Calculated properties

Q: What does DFT-PBE give for PrMnCo [Ima2] (-1.2% biaxial strain parallel to (001))?
A: The first-shell Mn bond distance (max.) is 2.576 Å and the (001) out-of-plane strain is 1.452 %.

Q: What does DFT-PBEsol give for MnFeNi2 [Cmmm]?
A: The first-shell Mn bond distance (max.) is 2.488 Å.

Task: estimate the DFT-PBEsol result for MnPd2 [Pnma].
Answer: first-shell Mn bond distance (max.) 2.841 Å

Q: What does DFT-PBEsol give for Ba2MnVO6 [Pmm2] (-1.5% biaxial strain in the (001) plane)?
A: The first-shell Mn bond distance (max.) is 2.041 Å and the (001) out-of-plane strain is 1.167 %.